Computed values

formula	symmetry	method	total magnetic moment per atom [Bohr magnetons per atom]
CdZnP<sub>2</sub>S<sub>6</sub>	No. 5	r2SCAN+rVV10	0.00
Cs<sub>2</sub>KSc<sub>3</sub>Zr<sub>2</sub>S<sub>10</sub>	No. 8	r2SCAN+rVV10	0.00
BaCo<sub>2</sub>Ge<sub>2</sub>O<sub>7</sub>	No. 63	r2SCAN	0.00
Sr2SnS3F2	Pnma	r2SCAN	0.00
AgAuSe	No. 67	HSE06	0.00
WMo<sub>2</sub>Tc	No. 225	r2SCAN	0.00
caesium tin chloride	No. 33	r2SCAN	0.00
Tl<sub>8</sub>B<sub>2</sub>Se<sub>6</sub>BrCl	No. 38	r2SCAN	0.00